DFT results

Within DFT (LDA), tetragonal P42/nmc HfO2 with La substituting 12.5% of the cation sites and charge-compensating vacancies on 3.12% of the O sites (clamped to the polar phase's (111) plane at +2% biaxial strain, in its own lowest orientation, one quasi-random Hf28La4O62 cell) (remark: not checked against measurements; the tetragonal cell is distorted, and is tetragonal only on average) is found to have a shortest edge of the pseudocubic cell of 5.119 Å, a middle edge of the pseudocubic cell of 5.119 Å and a longest edge of the pseudocubic cell of 5.165 Å.
Within rev-vdW-DF2//r2SCAN+rVV10, HBr adsorbed on the clean MgO(100) surface (coverage 0.71 per nm², reacted: split into Br (on Mg) and H (on O), 1 Br-H bond opened) (remark: not checked against measurements; other products may be lower) is found to have a reactive adsorption energy from the gas (negative if exothermic) of -1.27 eV.
the first intermediate in the aqueous cleavage of the Ge-O bond of GeCl3-OGeH3 (a cluster model of GeO2) by HF with H3O⁺ (3 further explicit waters, etchant at 1 mol/L, its parts already together, associative path; at this point: adduct) was studied in ωB97M-V/SMD//B3LYP-D4, where its Ge-O Wiberg bond order (bond to the leaving group) equals 0.70, its intrinsic atomic orbital charge on the central Ge equals 1.30 e, its intrinsic atomic orbital charge on the leaving O equals -0.86 e and its Ge-F Wiberg bond order (new bond) equals 0.43.
the gas-phase reaction SiH3CH3 → CH4 + SiH2 was studied in transition-state theory on CCSD(T)//PBE0-D3(BJ) with Lindemann falloff (remark: the same calculation in ωB97M-V missed its lab check on main-group rates), where its log10 of the rate constant in s⁻¹ (300 °C, in 100 Pa of N2) equals -13.4.
the gas-phase oxidative addition MoCp(CO)(NO) + Si2H6 → Mo(SiH3)2Cp(CO)(NO) was studied in ωB97X-D3(BJ), where its Si-Si distance (broken bond, in the product) equals 4.68 Å, its Si-Si Mayer bond order (broken bond, in the product) equals 0.00, its Mo-Si distance (new bond in the product) equals 2.51 Å, its Mo-Si Mayer bond order (new bond in the product) equals 0.82 and its Hirshfeld charge on the Mo in the product equals 0.31 e.
The ligand transfer F* + AlCl(CH3)2 → CH3* + AlFCl(CH3), which hands CH3 to a top Li atom (originally bonded to 5 F) on LiF(100) (1.18 nm² cell) was studied in ωB97M-V//r2SCAN+rVV10 (remark: r2SCAN+rVV10 missed its lab check on barriers; a higher saddle may lie on the way; a lower path may exist), where its activation barrier (from the adsorbed state) equals 2.07 eV, its transition-state energy (relative to the separated reactants) equals 0.69 eV, its reverse barrier (from the adsorbed products) equals 0.65 eV and its overall barrier (largest rise from any state to a later one, desorption included) equals 3.00 eV.
One Cl atom captured by the Al monovacancy in TiAl3 in I4/mmm, tetragonal (the lowest of the inequivalent Al sites, Cl next to 4 Ti and 8 Al, including the vacancy's formation, Cl taken from HCl with release of H2, removed Al referred to the pure element) was studied in r2SCAN+rVV10 on rescaled r2SCAN geometries (remark: not checked against measurements), where its solution energy (without zero-point energy) equals 2.09 eV and its solution energy (with zero-point energy from r2SCAN) equals 2.08 eV.
a vacuum-separated ZrO2 (111) slab containing 4 cation planes and constructed from the non-centrosymmetric orthorhombic structure (space group Pca2_1) (polar axis c, bare) was studied in r2SCAN+rVV10 (remark: not checked against measurements), where its mean bond length of O bound to 2 cations (at the polarization's negative face) equals 2.00 Å, its mean Bader charge of O bound to 2 cations (at the polarization's negative face) equals -1.25 e, its mean bond length of O bound to 3 cations (at the polarization's negative face) equals 2.15 Å, its mean Bader charge of O bound to 3 cations (at the polarization's negative face) equals -1.34 e, its mean bond length of O bound to 4 cations (at the polarization's negative face) equals 2.21 Å and its mean Bader charge of O bound to 4 cations (at the polarization's negative face) equals -1.34 e.
Within DFT (r2SCAN), the P21/c monoclinic phase of Hf0.5Zr0.5O2 with Ga dopants at 6.25% of cation sites and charge-neutralizing O vacancies at 1.56% of sites (clamped to the polar phase's (111) plane at -2% biaxial strain, in its own lowest orientation, one quasi-random Hf15Zr15Ga2O63 cell) (remark: not checked against measurements; the monoclinic phase is strongly distorted) is found to have a shortest edge of the pseudocubic cell of 5.045 Å, a middle edge of the pseudocubic cell of 5.169 Å and a longest edge of the pseudocubic cell of 5.347 Å.
Within rev-vdW-DF2, the surface dissociation step AlClI2* + * → AlClI* + I* on Al/Co-terminated CoAl(110) (remark: this method missed its lab check; an adsorbate has partly split) is found to have an activation barrier from the adsorbed reactant of 0.14 eV.
Within r2SCAN+rVV10, the reaction SiH3(NSi2H6) → SiH3* + NSi2H6* (opening one of the surface's Si-Si bonds) on Si(100)-(2×1) with two H per dimer, one on each dimer atom (1.18 nm² cell) is found to have a Si-Si distance at the transition state (a bond that the reaction forms) of 2.70 Å, a N-Si distance at the transition state (a bond that the reaction forms) of 1.88 Å, a Si-N distance at the transition state (a bond that the reaction breaks) of 1.91 Å, a Si-Si distance at the transition state (a bond that the reaction breaks) of 3.48 Å and a lower bound on the transition state's imaginary frequency of 152 cm-1.
an unsupported (001) nanosheet comprising 6 cationic layers of antipolar Pbca-Hf0.5Zr0.5O2 (indexed on a 10.0 × 5.2 × 5.1 Å cell, Hf and Zr in alternate planes, at -3% biaxial strain, bare) was studied in r2SCAN+rVV10 (remark: not checked against measurements), where its mean cation Bader charge in cation layer 1 (counted from the surface, mean of both faces) equals 2.58 e, its mean cation Bader charge in cation layer 2 (counted from the surface, mean of both faces) equals 2.66 e and its mean cation Bader charge in cation layer 3 (counted from the surface, mean of both faces) equals 2.66 e.
Within LAK ΔSCF on r2SCAN geometries, a hydroxyl's O at interstitial H (charge -1; with two electrons trapped on metals) in amorphous mixed oxide of indium, gallium and zinc in the atomic proportions 3:1:2 (remark: a learned potential made the glass; most sites may ionize in a larger cell; some sites aren't minima in HSE06; some sites include a lasting rearrangement of the glass; most sites are probably less stable than at charge +1) is found to have a scatter (1σ) of the core-level O 1s binding-energy shift (over 20 sites) of 0.51 eV.
Pt in place of one Ir atom 4.4 Å below the Ir(111) surface was studied in r2SCAN+rVV10 on rescaled rev-vdW-DF2 geometries (remark: the same calculation in rev-vdW-DF2 missed its lab check on pure metals), where its substitution energy (Pt taken from solid Pt, Ir returned to solid Ir) equals 0.23 eV.
H_i–Li_Ga in wurtzite GaN (charge -1, C3v symmetry, local vibrational mode: the 5th highest of 6, 2-fold degenerate, in a phonon gap) was studied in DFT (r2SCAN) (remark: its lab check passed, but had no case like this), where its isotope shift of the harmonic wavenumber (D in place of the defect's H) equals -7.9 cm-1 and its harmonic H/D wavenumber ratio (D in place of the defect's H) equals 1.020.
Interstitial vanadium (V, which isn't a vacancy) in zinc-blende SiGe in F-43m (an ordered alloy, net spin 2 μB at charge +1 and 1 μB at charge 0, in a metastable form at charge +1) was studied in DFT (r2SCAN) (remark: the spin is unsure; from an extrapolated curve; such barriers missed their lab check, and real ones can be far lower), where its classical capture barrier from the configuration-coordinate curves (electron capture at charge +1) equals 0.08 eV and its classical capture barrier from the configuration-coordinate curves (hole capture at charge 0) equals 0.84 eV.
the gas-phase reaction Al(CH3)3 + SiCl(OSiH3)3 → Al(CH3)2Cl + Si(CH3)(OSiH3)3 (second reactant: a molecular model of a chloride; surface modeled: silica) was studied in ωB97X-D3(BJ), where its Al-C distance (reacting bond in the first reactant) equals 1.96 Å, its Al-C Mayer bond order (reacting bond in the first reactant) equals 1.05, its Hirshfeld charge on the Al in the first reactant equals 0.59 e, its Si-Cl distance (reacting bond in the second reactant) equals 2.06 Å, its Si-Cl Mayer bond order (reacting bond in the second reactant) equals 1.12 and its Hirshfeld charge on the Si at the reaction site in the second reactant equals 0.57 e.
a two-atom system of uncharged He and Hf in free space (lowest electronic state found, positive if the Hf end is positive) was studied in scalar-relativistic r2SCAN, where its dipole moment (0.35 Å apart) equals 0.47 D, its dipole moment (0.4 Å apart) equals 0.49 D, its dipole moment (0.45 Å apart) equals 0.44 D, its dipole moment (0.5 Å apart) equals 0.61 D, its dipole moment (0.6 Å apart) equals 0.98 D and its dipole moment (0.7 Å apart) equals 1.30 D.
a two-atom system of uncharged Si and Ge in free space (lowest electronic state found, spin-unrestricted) was studied in scalar-relativistic LDA (remark: unlike r2SCAN's), where its net number of unpaired spins (1.8 Å apart) equals 0.00.
the gas-phase dissociation Fe(C4H6)(CO)2⁻ → Fe(C4H6)(CO)⁻ + CO (ligand: butadiene) was studied in ωB97M-V//ωB97X-D3(BJ) (remark: not checked against measurements), where its dissociation energy at 0 K equals 1.75 eV.
aqueous Si-O scission with the H3PO4/H3O⁺ pair as the etchant (Si(OSiH3)3-OH cluster for SiO2) (3 further explicit waters, etchant at 1 mol/L, its parts already together, associative path) was studied in LC-ωPBE-D3(BJ)/SMD//B3LYP-D4 (remark: this method missed its lab check), where its Gibbs energy barrier at 25 °C (largest rise from the reactants or any minimum reached first) equals 53.2 kJ/mol and its log10 of the Eyring rate per bond in s⁻¹ (25 °C, 1 mol/L of preassociated etchant) equals 3.5.
the reaction Al(CH3CH(CH2)CH3)3Cl* + TiCl3* → Al(CH3CH(CH2)CH3)2Cl* + Ti(CH3CH(CH2)CH3)Cl3* on Al-terminated γ-TiAl(110) was studied in RPBE//rev-vdW-DF2 (remark: this method puts whole depositions too far uphill; may include the slab's own magnetism), where its reaction energy (each species adsorbed separately) equals -0.24 eV.
single Sb atom on freestanding 1H-phase WS2 monolayer with both S atoms removed from each of two neighbouring columns (at the transition state for passing through) was studied in r2SCAN+rVV10, where its distance from the sheet's mid-plane equals 0.00 Å, its Bader charge of Sb equals -0.29 e, its Hirshfeld moment of Sb equals 0.07 μB, its net spin moment equals 1 μB, its shortest Sb-W distance equals 2.43 Å and its deformation energy of the sheet equals 4.92 eV.
Within rev-vdW-DF2, a 3-layer stack of MoSi2N4 in AbBcBbA BaAcAaB AbBcBbA stacking (sites lettered from the bottom, anions in capitals) (remark: not checked against measurements) is found to have a spacing between the facing atomic planes of layers 1 and 2 (from the bottom) of 2.894 Å and a spacing between the facing atomic planes of layers 2 and 3 (from the bottom) of 2.894 Å.